First-principles data

| Compound | Symmetry | Case | Theory | Result | observed |
|---|---|---|---|---|---|
| C15 ScAl2 | Fd-3m | +1.5% biaxial strain in the (001) plane | r²SCAN | mean density of states in a window of roughly ±0.2 eV centred on E_F 0.570 states/eV per atom; E_strained − E_unstrained 5.715 meV atom⁻¹; mean in-plane normal stress in the tension-positive convention 3.266 GPa | - |
| Nb4C3 | R3m | - | PBE | mean density of states in a window of roughly ±0.2 eV centred on E_F 0.452 states/eV per atom | - |
| RuB2-type osmium diboride | - | external pressure of 4 GPa | r²SCAN | mean density of states in a window of roughly ±0.2 eV centred on E_F 0.185 states/eV per atom; melting point 2209 K | OsB2 (Pmmn) at ambient pressure: melting point 1870 °C |
| tetragonal O5VW | I4mm | - | r²SCAN | mean density of states in a window of roughly ±0.2 eV centred on E_F 0.321 states/eV per atom | - |